{"compound": "monoclinic Ga4Se3S", "space_group": "Pm, no. 6", "method": "vdW-DF-cx", "theoretical band gap [eV]": 0.97}
{"compound": "tetragonal ThGeTe", "space_group": "I4/mmm, no. 139", "method": "r²SCAN+rVV10", "theoretical band gap [eV]": 0.00}
{"compound": "Pb3I2Cl4", "space_group": "R-3m", "method": "DD-r²SCANH with spin-orbit coupling", "theoretical band gap [eV]": 3.04}
{"compound": "monoclinic CsKHfCl6", "space_group": "P2_1/m, no. 11", "method": "HSE06", "theoretical band gap [eV]": 5.48}